DFT results

r2SCAN run on B2 C1 Ce1 Ni2 (I4/mmm, tetragonal) finished: energy of the lowest plasmon mode = 14.62 eV, hyperbolic bandwidth = 0.00 eV
r2SCAN with HSE06 band edges run on Bi1 O6 Sb1 Sn1 (P-31c, trigonal), point defect Mn(Sn), in the growth that favours it most (remark: further charges may be stable) finished: ΔH_f (E_F = E_VBM + E_g/2) = 0.04 eV
r2SCAN run on Fe1 Hf1 Ir1 (Imma, orthorhombic) finished: V_zz(Ir) = -20.6 ×10²¹ V/m², EFG asymmetry parameter η at the Ir site = 0.03, magnitude of the Ir quadrupole coupling constant = 406 MHz, Ir NQR frequency ν_NQR (highest line) = 203 MHz
r2SCAN run on Ba2 O6 Os1 Pb1 (P-1, triclinic), Os-189 Mossbauer data finished: e²qQ for Os = -8.88 mm/s, V_zz(Os) = -12.5 ×10²¹ V/m², EFG asymmetry parameter η at the Os site = 0.43